Computed values

We ran r2SCAN on an O atom (bonded to 1 In, 1 Ga and 1 Zn; 2.56 Å from the defect) at an O vacancy holding one H (charge +1; as H on metal; the missing O was bonded to 1 Ga and 2 Zn; nearest metals Ga at 1.5 Å, Zn at 2.0 Å, Zn at 2.6 Å, Ga at 2.9 Å and Ga at 2.9 Å) in melt-quenched amorphous InGaZnO₄ (quench rate 3 K/ps) (remark: such values missed their lab check; a learned potential made the glass; includes a lasting rearrangement of the glass) and found that its C_Q(¹⁷O) is 5.65 MHz and its EFG tensor asymmetry is 0.57.